Calculated properties

Within DFT (r2SCAN), the Mössbauer hyperfine parameters of 119Sn in LaNiRh4Sn2 in No. 166 is found to have an isomer shift against CaSnO3 or SnO2 (Sn) of 1.48 mm/s, a quadrupole splitting (Sn) of -0.78 mm/s, a field gradient Vzz (Sn) of 9.45 ×10²¹ V/m² and a field gradient's asymmetry (Sn) of 0.00.

Within r2SCAN+rVV10, Cs2CeI4Cl2 in C2/m is found to have a calculated least direct gap of 0.97 eV and a calculated band gap with spin-orbit coupling of 0.86 eV.